First-principles data

Q: What does RPBE ΔSCF on r2SCAN+rVV10 geometries give for a surface Ir atom (bonded to 9 Ir, and to C of the adsorbate; 0.1 Å above the adsorbate-free surface's top heavy atom; one of 3 alike) beside the adsorbed product of the step Pt(MeCp)Me3 → Pt(MeCp)Me2* + Me* on clean Ir(111) surface (coverage 0.98 per nm²) (remark: its lab check passed, but had no case like this; the product may have lower forms)?
A: The core-level Ir 4f7/2 binding energy (from the Fermi level, calibrated to one measured line) is 60.52 eV and the core-level Ir 4f7/2 binding-energy shift (relative to the substrate's own line) is -0.29 eV.